Simulation summary

According to DFT-PBEsol, Al₂Co₃ in P4/mmm has a cell length a of 2.800 angstrom, a c of 14.18 angstrom, a ρ of 6.891 g/cc, a mean NN distance of 2.430 angstrom, a min. Al–1NN distance of 2.437 angstrom and a longest center-to-vertex distance in the Al coordination polyhedron of 2.448 angstrom.
According to hybrid DFT (HSE06), Br₂Cl₄Rb₂S in I4/mmm has a cell length a of 7.307 angstrom, a c of 10.15 angstrom, a ρ of 3.091 g/cc and a mean NN distance of 2.638 angstrom.
At the DFT (r2SCAN) level, CoCuRuTi₃ in I4/mmm ((001)-plane biaxial strain: -0.75%) shows a cell length a of 4.267 angstrom, a c of 18.48 angstrom, a ρ of 7.249 g/cc, a mean NN distance of 2.618 angstrom, a min. Cu–1NN distance of 2.649 angstrom and a longest center-to-vertex distance in the Cu coordination polyhedron of 3.087 angstrom.
According to hybrid DFT (HSE06), Cu₂HfSSe₂ in C2/m (under uniaxial strain of +2.4% in the [010] direction) has a cell length a of 18.72 angstrom, a b of 3.911 angstrom, a c of 6.773 angstrom, a ρ of 6.666 g/cc, a mean NN distance of 2.409 angstrom and a min. Se–1NN distance of 2.410 angstrom.